HISS predicts that O vacancy with 2 added F atoms near the amorphous SiO2/amorphous InGaZnO4 interface (5.6 Å into the amorphous SiO2 from interface 1) (remark: one site in one model; not checked against measurements) has a binding energy (positive if bound) relative to 2 free F atoms (charge +1 before and after) of 7.97 eV, a binding energy (positive if bound) relative to 2 free F atoms (charge 0 before and after) of 10.41 eV, a binding energy (positive if bound) relative to 2 free F atoms (Fermi level at mid-gap of amorphous InGaZnO4) of 5.77 eV and a binding energy (positive if bound) relative to 2 free F atoms (Fermi level at the CBM of amorphous InGaZnO4) of 9.11 eV.